DFT results

α-In2Se3-type monolayer of Ga2SSe2 (S-Ga-Se-Ga-Se from the bottom), polar phase with the 4-coordinated metal on the bottom, coherent switching at fixed cell from the state with the 4-fold metal below and 6-fold above, s: path length over all atoms
functional: r²SCAN+rVV10
remark: not checked against measurements
electrostatic potential step at s = 2.27 Å (vacuum above minus below): 0.26 V
electrostatic potential step at s = 2.58 Å (vacuum above minus below): 0.51 V
electrostatic potential step at s = 2.89 Å (vacuum above minus below): 0.78 V
electrostatic potential step at s = 3.31 Å (vacuum above minus below): 1.15 V
electrostatic potential step at s = 3.64 Å (vacuum above minus below): 1.39 V
electrostatic potential step at s = 3.96 Å (vacuum above minus below): 1.54 V